Relaxed structures from a DFT study of Hf on Se's site in free-standing monolayer 2H-MoSe2

They can include metastable forms and reference structures, such as a clean host or a free molecule. Learned potentials proposed many of the starting structures, and made any amorphous part.

A slab (HfMo36Se71, charge +2), relaxed in r2SCAN+rVV10:
108
Lattice="19.822 0 0 -9.911 17.1663 0 0 0 19" pbc="T T F"
Se 0.008 1.909 7.644
Se 1.649 4.867 7.742
Se 3.392 1.854 7.75
Se 16.503 1.926 7.783
Se -1.658 4.748 7.84
Se 4.98 4.788 7.845
Se -8.256 16.211 7.84
Se 4.933 16.201 7.848
Se 8.235 16.171 7.757
Se 6.63 1.915 7.87
Se 9.921 1.913 7.888
Se 13.211 1.919 7.871
Se 8.28 4.78 7.889
Se 11.573 4.781 7.902
Se 14.87 4.78 7.897
Se -3.312 7.615 7.919
Se -0.017 7.643 7.886
Se 3.315 7.636 7.885
Se 6.624 7.644 7.894
Se 9.927 7.64 7.915
Se 13.219 7.635 7.927
Se -4.967 10.485 7.94
Se -1.671 10.483 7.918
Se 1.643 10.486 7.895
Se 4.961 10.487 7.897
Se 8.274 10.492 7.909
Se 11.569 10.493 7.932
Se -3.322 13.34 7.919
Se -0.016 13.342 7.9
Se 3.292 13.337 7.877
Se 6.611 13.333 7.876
Se 9.929 13.348 7.903
Se -6.635 13.353 7.929
Se -4.95 16.189 7.881
Se -1.657 16.207 7.89
Se 1.637 16.209 7.875
Mo 1.686 2.882 9.272
Mo 16.562 0.02 9.446
Mo 19.732 0.079 9.371
Mo 18.239 2.737 9.403
Mo 3.294 0.022 9.493
Mo 6.594 0.008 9.538
Mo 9.908 0.003 9.543
Mo 13.212 0.006 9.519
Mo 14.899 2.846 9.518
Mo 4.943 2.886 9.487
Mo 8.266 2.868 9.542
Mo 11.576 2.865 9.549
Mo 0.015 5.677 9.486
Mo 3.3 5.679 9.5
Mo 6.613 5.726 9.539
Mo 1.651 8.569 9.545
Mo 3.301 11.438 9.549
Mo 1.651 14.305 9.541
Mo 4.956 14.299 9.521
Mo 8.265 14.339 9.518
Mo -3.277 5.682 9.553
Mo 9.92 5.726 9.564
Mo 13.223 5.716 9.571
Mo -1.657 8.563 9.57
Mo 4.961 8.576 9.553
Mo 8.267 8.586 9.568
Mo 11.567 8.585 9.589
Mo 14.871 8.569 9.594
Mo -3.312 11.44 9.587
Mo -0.005 11.434 9.563
Mo 6.614 11.447 9.556
Mo 9.91 11.454 9.579
Mo 13.204 11.454 9.598
Mo -4.978 14.315 9.571
Mo -1.663 14.307 9.561
Mo 11.533 14.351 9.565
Se 16.611 1.873 11.137
Se 1.598 4.642 11.143
Se 4.991 16.234 11.139
Se 8.273 16.31 11.138
Se 3.252 1.918 11.152
Se 6.585 1.929 11.175
Se 9.916 1.909 11.203
Se 13.244 1.898 11.189
Se -1.564 4.613 11.151
Se 14.89 4.735 11.206
Se 4.951 4.766 11.173
Se 8.258 4.768 11.208
Se 11.569 4.759 11.224
Se -3.285 7.582 11.233
Se 0.007 7.573 11.185
Se 3.298 7.583 11.184
Se 6.607 7.624 11.214
Se 9.91 7.625 11.235
Se 13.218 7.614 11.246
Se -1.648 10.476 11.231
Se 1.654 10.474 11.212
Se 4.954 10.489 11.21
Se 8.252 10.495 11.229
Se -6.64 13.391 11.235
Se -3.314 13.363 11.23
Se 0.003 13.354 11.211
Se 3.309 13.358 11.196
Se 6.613 13.381 11.189
Se 9.888 13.386 11.213
Se -4.984 16.242 11.193
Se -1.662 16.227 11.205
Se 1.66 16.217 11.193
Se -8.353 16.394 11.199
Se -4.957 10.486 11.251
Se 11.553 10.496 11.25
Hf 0.535 1.903 11.356

A slab (HfMo36Se71, charge +2, net moment 2 μB), relaxed in r2SCAN+rVV10:
108
Lattice="19.822 0 0 -9.911 17.1663 0 0 0 19" pbc="T T F"
Se -0.001 1.908 7.652
Se 3.362 1.881 7.782
Se 16.512 1.913 7.826
Se -1.66 4.771 7.827
Se 1.655 4.841 7.763
Se -8.209 16.176 7.784
Se 8.199 16.175 7.763
Se 6.617 1.919 7.904
Se 9.915 1.916 7.922
Se 13.219 1.918 7.907
Se 4.969 4.772 7.883
Se 8.27 4.772 7.92
Se 11.566 4.769 7.924
Se 14.863 4.771 7.901
Se -3.311 7.62 7.907
Se 3.318 7.638 7.89
Se 6.617 7.629 7.913
Se 9.916 7.627 7.925
Se 13.216 7.627 7.924
Se -0.008 7.656 7.875
Se -4.961 10.483 7.922
Se -1.659 10.497 7.906
Se 1.652 10.496 7.899
Se 4.959 10.488 7.911
Se 8.265 10.483 7.912
Se 11.566 10.48 7.919
Se -6.614 13.339 7.904
Se -3.307 13.345 7.91
Se 3.299 13.349 7.899
Se 6.607 13.335 7.889
Se 9.915 13.339 7.884
Se -0.007 13.355 7.911
Se -4.936 16.201 7.884
Se -1.648 16.219 7.91
Se 1.643 16.216 7.907
Se 4.928 16.206 7.875
Mo -0.013 0.022 9.323
Mo 1.629 2.86 9.321
Mo -1.557 2.805 9.426
Mo 3.281 0.014 9.485
Mo 16.543 0.006 9.482
Mo 4.923 2.865 9.53
Mo 14.906 2.86 9.545
Mo -3.284 5.689 9.545
Mo 0.007 5.697 9.482
Mo 3.285 5.698 9.517
Mo 1.654 8.576 9.545
Mo 4.963 14.307 9.545
Mo 8.271 14.334 9.517
Mo 11.543 14.332 9.53
Mo 6.597 0.008 9.558
Mo 9.911 0.005 9.574
Mo 13.217 0.005 9.556
Mo 8.255 2.867 9.579
Mo 11.574 2.862 9.581
Mo 6.604 5.719 9.568
Mo 9.917 5.723 9.586
Mo 13.223 5.718 9.58
Mo -4.95 8.573 9.58
Mo -1.655 8.579 9.555
Mo 4.959 8.576 9.567
Mo 8.261 8.582 9.579
Mo 11.565 8.578 9.586
Mo -3.308 11.441 9.574
Mo 0 11.442 9.565
Mo 3.302 11.445 9.563
Mo 6.615 11.445 9.567
Mo 9.913 11.449 9.568
Mo 13.208 11.446 9.578
Mo -4.967 14.31 9.558
Mo -1.661 14.311 9.57
Mo 1.653 14.306 9.565
Se 1.583 4.663 11.131
Se 8.316 16.324 11.131
Se 3.175 1.904 11.17
Se 6.57 1.917 11.212
Se 9.913 1.91 11.237
Se 13.256 1.907 11.219
Se 16.641 1.889 11.157
Se -1.574 4.67 11.157
Se 4.926 4.763 11.198
Se 8.253 4.77 11.239
Se 11.573 4.764 11.243
Se 14.895 4.752 11.218
Se -3.283 7.594 11.219
Se 0.003 7.59 11.18
Se 3.29 7.596 11.201
Se 6.602 7.624 11.233
Se 9.91 7.63 11.246
Se 13.224 7.623 11.243
Se -4.957 10.488 11.236
Se -1.649 10.481 11.225
Se 1.652 10.477 11.217
Se 4.955 10.491 11.223
Se 8.261 10.498 11.233
Se 11.559 10.495 11.239
Se -6.635 13.379 11.212
Se -3.317 13.357 11.227
Se -0.003 13.353 11.223
Se 3.315 13.358 11.217
Se 6.63 13.38 11.201
Se 9.901 13.38 11.197
Se -4.995 16.236 11.188
Se -1.664 16.222 11.227
Se 1.662 16.214 11.225
Se 4.991 16.23 11.18
Se -8.322 16.328 11.171
Hf 0.355 1.707 11.348

A slab (HfMo36Se71), relaxed in r2SCAN+rVV10:
108
Lattice="19.822 0 0 -9.911 17.1663 0 0 0 19" pbc="T T F"
Se 0 1.907 7.696
Se 3.363 1.87 7.819
Se 16.468 1.876 7.826
Se -1.651 4.829 7.826
Se 1.648 4.836 7.819
Se -8.201 16.181 7.824
Se 8.202 16.182 7.821
Se 6.617 1.912 7.941
Se 13.206 1.912 7.939
Se 4.959 4.769 7.927
Se 14.864 4.77 7.929
Se -3.312 7.633 7.941
Se 3.312 7.635 7.939
Se -0.001 7.669 7.913
Se -1.657 10.499 7.949
Se 1.655 10.499 7.948
Se -6.608 13.341 7.943
Se 3.297 13.343 7.947
Se 6.607 13.341 7.939
Se 9.912 13.348 7.929
Se -4.921 16.192 7.915
Se -1.643 16.211 7.949
Se 1.641 16.211 7.948
Se 4.921 16.192 7.912
Se 9.911 1.91 7.961
Se 8.262 4.769 7.96
Se 11.561 4.769 7.96
Se 6.61 7.63 7.959
Se 9.911 7.629 7.966
Se 13.213 7.63 7.96
Se -4.959 10.488 7.962
Se 4.958 10.488 7.959
Se 8.26 10.488 7.96
Se 11.563 10.488 7.961
Se -3.299 13.343 7.95
Se -0.001 13.351 7.954
Mo 0.002 0.028 9.382
Mo -1.621 2.845 9.392
Mo 1.634 2.846 9.376
Mo 3.303 0.001 9.514
Mo 16.52 0.001 9.512
Mo -0.003 5.72 9.513
Mo 6.606 0.001 9.593
Mo 9.911 0 9.613
Mo 13.215 0 9.591
Mo 4.923 2.853 9.563
Mo 8.253 2.861 9.614
Mo 11.57 2.861 9.614
Mo 14.898 2.853 9.564
Mo -3.281 5.697 9.565
Mo 3.281 5.698 9.561
Mo 6.599 5.717 9.608
Mo 9.911 5.721 9.621
Mo 13.223 5.717 9.609
Mo -4.953 8.576 9.615
Mo -1.652 8.582 9.592
Mo 1.652 8.581 9.591
Mo 4.952 8.577 9.613
Mo 8.259 8.583 9.621
Mo 11.563 8.583 9.621
Mo -6.611 11.449 9.616
Mo -3.304 11.443 9.614
Mo -0.001 11.442 9.609
Mo 3.304 11.444 9.611
Mo 6.611 11.449 9.613
Mo 9.911 11.454 9.609
Mo -8.269 14.337 9.566
Mo -4.957 14.306 9.594
Mo -1.654 14.306 9.61
Mo 1.653 14.305 9.608
Mo 4.956 14.305 9.59
Mo 8.269 14.336 9.562
Se 3.173 1.895 11.175
Se 6.567 1.91 11.246
Se 13.256 1.908 11.245
Se 16.648 1.894 11.173
Se -1.576 4.662 11.178
Se 1.576 4.66 11.169
Se 4.921 4.749 11.233
Se 14.9 4.747 11.235
Se -3.285 7.592 11.247
Se 0 7.594 11.219
Se 3.285 7.592 11.244
Se -6.631 13.385 11.248
Se 6.629 13.386 11.244
Se 9.909 13.391 11.235
Se -4.986 16.231 11.221
Se 4.986 16.229 11.218
Se -8.314 16.334 11.178
Se 8.314 16.331 11.169
Hf 0.035 1.902 11.304
Se 9.912 1.907 11.27
Se 8.249 4.765 11.272
Se 11.573 4.765 11.272
Se 6.599 7.622 11.271
Se 9.911 7.629 11.279
Se 13.222 7.621 11.273
Se -4.956 10.489 11.271
Se -1.651 10.479 11.264
Se 1.651 10.479 11.262
Se 4.956 10.49 11.268
Se 8.261 10.501 11.272
Se 11.56 10.5 11.273
Se -3.313 13.357 11.264
Se 0 13.351 11.265
Se 3.312 13.357 11.262
Se -1.661 16.217 11.264
Se 1.662 16.216 11.262

A slab (HfMo36Se71), relaxed in r2SCAN+rVV10:
108
Lattice="19.822 0 0 -9.911 17.1663 0 0 0 19" pbc="T T F"
Se -0.002 1.906 7.697
Se 3.359 1.87 7.821
Se 16.46 1.872 7.825
Se -1.653 4.832 7.824
Se 1.648 4.834 7.821
Se -8.205 16.179 7.824
Se 8.2 16.18 7.824
Se 6.615 1.91 7.943
Se 13.203 1.91 7.944
Se 4.957 4.769 7.93
Se 14.861 4.768 7.933
Se -3.315 7.633 7.945
Se 3.31 7.634 7.943
Se -0.003 7.668 7.916
Se -6.609 13.339 7.944
Se 6.605 13.34 7.944
Se 9.909 13.346 7.933
Se -4.923 16.19 7.917
Se 4.919 16.191 7.917
Se 9.909 1.909 7.965
Se 8.259 4.768 7.964
Se 11.559 4.768 7.965
Se 6.607 7.629 7.964
Se 9.909 7.628 7.972
Se 13.211 7.629 7.966
Se -4.961 10.487 7.966
Se -1.658 10.498 7.954
Se 1.653 10.498 7.953
Se 4.956 10.487 7.965
Se 8.257 10.487 7.965
Se 11.561 10.486 7.966
Se -3.3 13.342 7.954
Se -0.002 13.35 7.96
Se 3.295 13.342 7.954
Se -1.644 16.209 7.953
Se 1.64 16.209 7.954
Mo -0.001 0.028 9.385
Mo -1.628 2.846 9.385
Mo 1.628 2.847 9.38
Mo 3.299 0 9.514
Mo 16.519 -0.001 9.515
Mo -0.002 5.717 9.514
Mo 6.604 -0.001 9.595
Mo 9.909 -0.001 9.618
Mo 13.213 -0.001 9.596
Mo 4.921 2.851 9.565
Mo 8.25 2.859 9.618
Mo 11.567 2.859 9.619
Mo 14.896 2.851 9.567
Mo -3.283 5.696 9.567
Mo 3.278 5.696 9.565
Mo 6.597 5.715 9.612
Mo 9.909 5.719 9.627
Mo 13.221 5.715 9.614
Mo -1.654 8.58 9.596
Mo 1.65 8.58 9.595
Mo 4.95 8.575 9.618
Mo 8.256 8.582 9.627
Mo 11.562 8.582 9.627
Mo 14.868 8.575 9.619
Mo -3.306 11.442 9.618
Mo -0.002 11.441 9.615
Mo 3.302 11.442 9.618
Mo 6.609 11.448 9.619
Mo 13.209 11.448 9.619
Mo 9.909 11.452 9.614
Mo -8.27 14.336 9.567
Mo -4.959 14.304 9.596
Mo -1.656 14.304 9.615
Mo 1.651 14.304 9.615
Mo 4.954 14.304 9.596
Mo 8.266 14.336 9.567
Se 3.17 1.894 11.174
Se 6.563 1.908 11.249
Se 16.648 1.893 11.175
Se -1.577 4.659 11.176
Se 1.573 4.658 11.174
Se 4.918 4.746 11.236
Se 14.9 4.746 11.238
Se -0.002 7.591 11.222
Se 3.282 7.59 11.249
Se 9.909 13.391 11.238
Se -4.99 16.23 11.222
Se 4.985 16.229 11.223
Se -8.316 16.331 11.176
Se 8.312 16.331 11.176
Hf 0.006 1.912 11.303
Se 9.909 1.906 11.275
Se 13.254 1.908 11.25
Se 8.245 4.763 11.277
Se 11.572 4.763 11.278
Se -3.287 7.59 11.25
Se 6.596 7.619 11.277
Se 9.909 7.628 11.285
Se 13.221 7.62 11.278
Se -4.958 10.488 11.275
Se -1.653 10.477 11.269
Se 1.649 10.477 11.268
Se 4.954 10.488 11.275
Se 8.259 10.5 11.278
Se 11.558 10.5 11.278
Se -0.002 13.35 11.271
Se -6.633 13.385 11.25
Se -3.315 13.356 11.269
Se 3.311 13.356 11.269
Se 6.628 13.385 11.25
Se -1.665 16.216 11.268
Se 1.659 16.216 11.268

A slab (HfMo36Se71, charge +1, net moment 1 μB), relaxed in r2SCAN+rVV10:
108
Lattice="19.822 0 0 -9.911 17.1663 0 0 0 19" pbc="T T F"
Se 0.004 1.905 7.669
Se 3.366 1.873 7.791
Se 16.51 1.911 7.826
Se -1.659 4.773 7.829
Se 1.652 4.851 7.766
Se -8.206 16.179 7.798
Se 8.191 16.172 7.768
Se 6.616 1.919 7.913
Se 9.916 1.914 7.93
Se 13.217 1.917 7.912
Se 4.971 4.771 7.887
Se 8.271 4.77 7.926
Se 11.569 4.77 7.933
Se 14.868 4.768 7.912
Se -3.311 7.622 7.915
Se 3.315 7.639 7.897
Se 6.617 7.631 7.92
Se 9.919 7.626 7.934
Se 13.217 7.625 7.934
Se -0.009 7.66 7.881
Se -4.959 10.483 7.934
Se -1.662 10.497 7.919
Se 1.65 10.5 7.908
Se 4.959 10.489 7.916
Se 8.264 10.483 7.921
Se 11.568 10.482 7.929
Se -6.615 13.34 7.917
Se -3.308 13.347 7.924
Se 3.294 13.347 7.907
Se 6.605 13.336 7.897
Se 9.918 13.339 7.891
Se -0.008 13.355 7.921
Se -4.934 16.199 7.894
Se -1.65 16.217 7.922
Se 1.641 16.217 7.916
Se 4.924 16.204 7.878
Mo 19.801 0.01 9.333
Mo 1.643 2.873 9.325
Mo -1.565 2.807 9.424
Mo 3.291 0.008 9.495
Mo 16.538 0.001 9.482
Mo 4.923 2.869 9.534
Mo 14.904 2.852 9.549
Mo 0.009 5.704 9.484
Mo 3.289 5.696 9.52
Mo 4.957 14.306 9.55
Mo 8.273 14.331 9.521
Mo 11.54 14.333 9.54
Mo 6.596 0.008 9.567
Mo 9.909 0.004 9.583
Mo 13.218 0.005 9.561
Mo 8.257 2.865 9.585
Mo 11.576 2.862 9.587
Mo -3.278 5.693 9.551
Mo 6.605 5.72 9.573
Mo 9.916 5.721 9.592
Mo 13.227 5.715 9.588
Mo -4.95 8.572 9.59
Mo -1.654 8.577 9.564
Mo 1.652 8.58 9.551
Mo 4.957 8.578 9.571
Mo 8.263 8.581 9.585
Mo 11.567 8.58 9.594
Mo -3.309 11.444 9.586
Mo -0.003 11.443 9.574
Mo 3.303 11.444 9.57
Mo 6.612 11.446 9.572
Mo 9.912 11.448 9.575
Mo 13.209 11.445 9.589
Mo -4.969 14.311 9.57
Mo -1.66 14.309 9.581
Mo 1.651 14.308 9.573
Se 1.587 4.668 11.133
Se 8.309 16.318 11.134
Se 3.183 1.904 11.177
Se 6.57 1.921 11.216
Se 9.915 1.91 11.242
Se 13.256 1.905 11.224
Se 16.644 1.884 11.156
Se -1.569 4.666 11.157
Se 14.902 4.746 11.221
Se 4.928 4.764 11.201
Se 8.252 4.769 11.243
Se 11.575 4.764 11.249
Se -3.282 7.594 11.226
Se 0.005 7.591 11.185
Se 3.289 7.594 11.202
Se 6.601 7.626 11.235
Se -4.956 10.487 11.245
Se -1.65 10.479 11.232
Se 1.652 10.478 11.223
Se 4.955 10.49 11.228
Se 8.259 10.498 11.236
Se 11.558 10.497 11.246
Se -6.638 13.38 11.22
Se -3.318 13.359 11.237
Se -0.001 13.352 11.232
Se 3.314 13.357 11.222
Se 6.628 13.382 11.202
Se 9.899 13.379 11.204
Se -4.992 16.235 11.2
Se -1.665 16.222 11.235
Se 1.662 16.217 11.23
Se 4.99 16.228 11.183
Se -8.32 16.328 11.183
Hf 0.384 1.704 11.331
Se 9.912 7.629 11.25
Se 13.224 7.62 11.25

A slab (HfMo36Se71, charge -2, net moment 2 μB), relaxed in r2SCAN+rVV10:
108
Lattice="19.822 0 0 -9.911 17.1663 0 0 0 19" pbc="T T F"
Se -0.003 1.906 7.692
Se 3.359 1.873 7.831
Se 16.456 1.873 7.833
Se -1.654 4.835 7.832
Se 1.648 4.836 7.831
Se -8.201 16.178 7.829
Se 8.194 16.178 7.832
Se -0.003 7.672 7.938
Se -4.921 16.191 7.938
Se 4.914 16.191 7.941
Se 6.616 1.912 7.968
Se 9.908 1.911 7.996
Se 13.2 1.911 7.968
Se 4.957 4.77 7.957
Se 8.259 4.769 7.996
Se 11.556 4.769 7.995
Se 14.857 4.769 7.955
Se -3.317 7.636 7.966
Se 3.31 7.636 7.968
Se 6.607 7.631 7.995
Se 9.907 7.629 8.004
Se 13.208 7.631 7.994
Se -4.962 10.488 7.995
Se -1.659 10.5 7.982
Se 1.653 10.5 7.983
Se 4.956 10.488 7.997
Se 8.255 10.486 7.996
Se 11.559 10.486 7.994
Se -6.608 13.338 7.965
Se -3.299 13.343 7.981
Se 3.294 13.343 7.983
Se 6.602 13.339 7.968
Se 9.907 13.346 7.954
Se -0.003 13.351 7.991
Se -1.644 16.21 7.983
Se 1.638 16.21 7.984
Mo -0.002 0.03 9.379
Mo -1.626 2.842 9.383
Mo 1.621 2.844 9.382
Mo 3.293 0.006 9.522
Mo 16.521 0.006 9.524
Mo -0.002 5.714 9.523
Mo 6.601 0.004 9.616
Mo 9.908 0.002 9.644
Mo 13.215 0.004 9.617
Mo 4.914 2.845 9.581
Mo 14.9 2.845 9.581
Mo 8.248 2.86 9.644
Mo 11.569 2.859 9.644
Mo -3.278 5.695 9.579
Mo 3.269 5.696 9.58
Mo 6.595 5.717 9.636
Mo 13.221 5.717 9.635
Mo -1.657 8.577 9.615
Mo 1.65 8.577 9.616
Mo 4.948 8.574 9.644
Mo 14.868 8.573 9.641
Mo -3.308 11.444 9.642
Mo -0.003 11.441 9.64
Mo 3.302 11.444 9.644
Mo 6.609 11.452 9.644
Mo 9.908 11.457 9.635
Mo 13.206 11.453 9.641
Mo -8.269 14.342 9.578
Mo -4.964 14.304 9.615
Mo -1.658 14.305 9.64
Mo 1.651 14.305 9.641
Mo 4.957 14.306 9.617
Mo 8.263 14.343 9.58
Mo 9.907 5.722 9.654
Mo 8.255 8.582 9.654
Mo 11.559 8.582 9.653
Se 3.156 1.895 11.181
Se 16.66 1.896 11.183
Se 1.566 4.65 11.18
Se -1.575 4.651 11.178
Se 4.909 4.742 11.247
Se 14.905 4.743 11.246
Se -0.004 7.583 11.233
Se 9.909 13.401 11.246
Se -4.999 16.234 11.232
Se 4.991 16.235 11.235
Se -8.323 16.34 11.177
Se 8.318 16.344 11.18
Hf -0.004 1.897 11.294
Se 6.556 1.91 11.267
Se 9.908 1.909 11.296
Se 13.259 1.91 11.268
Se 8.242 4.764 11.298
Se 11.574 4.764 11.297
Se -3.286 7.585 11.264
Se 3.279 7.585 11.267
Se 6.594 7.619 11.298
Se 9.908 7.63 11.308
Se 13.222 7.619 11.296
Se -4.961 10.489 11.292
Se -1.656 10.474 11.286
Se 1.648 10.474 11.287
Se 4.954 10.489 11.294
Se 8.26 10.504 11.297
Se 11.556 10.504 11.296
Se -6.638 13.391 11.264
Se -3.32 13.359 11.287
Se -0.004 13.351 11.291
Se 3.314 13.359 11.289
Se 6.632 13.392 11.267
Se -1.669 16.219 11.287
Se 1.662 16.22 11.288

A slab (HfMo36Se71, charge -2), relaxed in r2SCAN+rVV10:
108
Lattice="19.822 0 0 -9.911 17.1663 0 0 0 19" pbc="T T F"
Se 0.004 1.905 7.694
Se 3.366 1.871 7.831
Se 16.463 1.869 7.831
Se -1.646 4.836 7.831
Se 1.656 4.833 7.832
Se -8.196 16.178 7.832
Se 8.206 16.178 7.833
Se 0.005 7.67 7.939
Se -4.914 16.189 7.937
Se 4.923 16.189 7.938
Se 6.623 1.91 7.965
Se 9.916 1.909 7.994
Se 13.208 1.91 7.966
Se 4.963 4.769 7.955
Se 8.267 4.768 7.993
Se 11.564 4.768 7.993
Se 14.867 4.769 7.954
Se -3.309 7.635 7.966
Se 3.318 7.635 7.967
Se 6.615 7.63 7.994
Se 9.916 7.628 8.002
Se 13.216 7.629 7.993
Se -4.955 10.486 7.994
Se -1.651 10.498 7.982
Se 1.661 10.499 7.982
Se 4.964 10.486 7.995
Se 8.264 10.485 7.994
Se 11.567 10.485 7.993
Se -6.601 13.337 7.966
Se -3.292 13.341 7.981
Se 0.005 13.349 7.99
Se 3.302 13.341 7.982
Se 6.611 13.338 7.967
Se 9.915 13.345 7.955
Se -1.636 16.208 7.981
Se 1.646 16.209 7.981
Mo 0.004 0.032 9.384
Mo -1.621 2.844 9.38
Mo 1.628 2.843 9.383
Mo 3.301 0.002 9.523
Mo 16.531 0.001 9.524
Mo 0.006 5.711 9.524
Mo 6.609 0.002 9.614
Mo 9.916 -0.001 9.641
Mo 13.223 0.002 9.615
Mo 4.923 2.844 9.579
Mo 14.907 2.846 9.579
Mo 8.254 2.859 9.641
Mo 11.577 2.859 9.641
Mo -3.27 5.695 9.579
Mo 3.275 5.695 9.58
Mo 6.602 5.714 9.634
Mo 13.23 5.714 9.634
Mo -4.946 8.572 9.641
Mo -1.649 8.576 9.615
Mo 1.659 8.576 9.616
Mo 4.955 8.573 9.642
Mo -3.3 11.441 9.641
Mo 0.004 11.44 9.639
Mo 3.311 11.441 9.642
Mo -6.608 11.45 9.641
Mo 6.617 11.451 9.642
Mo 9.916 11.453 9.634
Mo -8.261 14.341 9.579
Mo -4.956 14.304 9.614
Mo -1.649 14.304 9.638
Mo 1.659 14.305 9.639
Mo 4.966 14.304 9.616
Mo 8.27 14.343 9.581
Mo 9.915 5.72 9.652
Mo 8.265 8.581 9.652
Mo 11.568 8.581 9.652
Se 3.166 1.893 11.179
Se 16.665 1.894 11.179
Se -1.566 4.649 11.18
Se 1.574 4.647 11.183
Se 4.917 4.741 11.245
Se 14.914 4.741 11.246
Se 0.004 7.582 11.233
Se 9.916 13.399 11.246
Se -4.989 16.233 11.232
Se 4.999 16.233 11.233
Se -8.315 16.339 11.179
Se 8.326 16.341 11.182
Hf -0.003 1.913 11.295
Se 6.564 1.908 11.264
Se 9.915 1.907 11.292
Se 13.267 1.909 11.265
Se 8.25 4.762 11.295
Se 11.581 4.763 11.295
Se -3.278 7.584 11.265
Se 3.287 7.584 11.266
Se 6.602 7.617 11.296
Se 9.916 7.627 11.306
Se 13.229 7.617 11.296
Se -4.953 10.487 11.292
Se -1.647 10.473 11.286
Se 1.656 10.473 11.286
Se 4.962 10.487 11.294
Se 8.268 10.502 11.296
Se 11.564 10.502 11.296
Se 0.005 13.35 11.29
Se -6.629 13.389 11.264
Se -3.312 13.357 11.285
Se 3.322 13.357 11.286
Se 6.64 13.39 11.266
Se -1.66 16.218 11.285
Se 1.67 16.218 11.286

A slab (HfMo36Se71, charge -2, net moment 2 μB), relaxed in r2SCAN+rVV10:
108
Lattice="19.822 0 0 -9.911 17.1663 0 0 0 19" pbc="T T F"
Se -0.005 1.904 7.694
Se 3.357 1.871 7.833
Se 16.454 1.869 7.833
Se -1.655 4.831 7.833
Se 1.648 4.83 7.833
Se -8.204 16.176 7.833
Se 8.194 16.175 7.832
Se -0.004 7.667 7.938
Se -4.923 16.189 7.938
Se 4.914 16.188 7.94
Se 6.613 1.909 7.968
Se 9.906 1.908 7.996
Se 13.199 1.908 7.968
Se 4.956 4.767 7.957
Se 8.258 4.766 7.995
Se 11.554 4.766 7.995
Se 14.856 4.765 7.955
Se -3.318 7.632 7.966
Se 3.309 7.632 7.967
Se 6.606 7.627 7.994
Se 9.906 7.625 8.001
Se 13.206 7.627 7.992
Se -4.964 10.484 7.993
Se -1.66 10.496 7.981
Se 1.651 10.497 7.982
Se 4.955 10.485 7.995
Se 8.254 10.483 7.994
Se 11.557 10.482 7.992
Se -6.611 13.336 7.965
Se -3.302 13.34 7.981
Se -0.004 13.348 7.989
Se 3.292 13.34 7.982
Se 6.601 13.336 7.967
Se 9.905 13.343 7.954
Se -1.646 16.208 7.983
Se 1.637 16.207 7.983
Mo -0.006 0.029 9.382
Mo -1.628 2.839 9.384
Mo 1.618 2.84 9.385
Mo 3.292 0.003 9.524
Mo 16.523 0.002 9.525
Mo -0.003 5.709 9.524
Mo 6.598 0.001 9.616
Mo 9.907 -0.002 9.642
Mo 13.213 0.001 9.616
Mo 4.913 2.843 9.581
Mo 14.899 2.842 9.581
Mo 8.245 2.857 9.643
Mo 11.568 2.856 9.643
Mo -3.279 5.692 9.579
Mo 3.268 5.693 9.581
Mo 6.594 5.713 9.635
Mo 13.22 5.714 9.634
Mo -1.658 8.574 9.614
Mo 1.649 8.573 9.615
Mo 4.946 8.572 9.642
Mo 14.866 8.57 9.64
Mo -3.309 11.44 9.64
Mo -0.006 11.438 9.638
Mo 3.301 11.44 9.642
Mo 6.606 11.45 9.642
Mo 13.204 11.449 9.64
Mo 9.908 11.452 9.633
Mo -8.272 14.339 9.578
Mo -4.966 14.302 9.614
Mo -1.659 14.302 9.638
Mo 1.649 14.303 9.639
Mo 4.956 14.301 9.616
Mo 8.26 14.341 9.58
Mo 9.906 5.719 9.653
Mo 8.255 8.578 9.652
Mo 11.558 8.579 9.651
Se 3.156 1.892 11.183
Se 16.657 1.892 11.184
Se -1.575 4.647 11.179
Se 1.567 4.648 11.182
Se 4.909 4.74 11.247
Se 14.904 4.74 11.246
Se -0.005 7.581 11.233
Se 9.906 13.397 11.245
Se -4.999 16.231 11.233
Se 4.99 16.231 11.234
Se -8.325 16.338 11.179
Se 8.317 16.34 11.183
Hf -0.007 1.899 11.299
Se 6.555 1.907 11.266
Se 9.906 1.906 11.294
Se 13.258 1.907 11.267
Se 8.241 4.761 11.296
Se 11.572 4.761 11.296
Se -3.288 7.582 11.263
Se 3.278 7.583 11.265
Se 6.593 7.616 11.296
Se 9.907 7.626 11.306
Se 13.22 7.616 11.295
Se -4.962 10.485 11.29
Se -1.657 10.471 11.284
Se 1.647 10.471 11.285
Se 4.953 10.486 11.293
Se 8.259 10.501 11.295
Se 11.554 10.5 11.295
Se -0.005 13.348 11.289
Se -6.64 13.387 11.263
Se -3.322 13.355 11.285
Se 3.312 13.355 11.286
Se 6.63 13.388 11.266
Se -1.67 16.216 11.285
Se 1.66 16.216 11.287
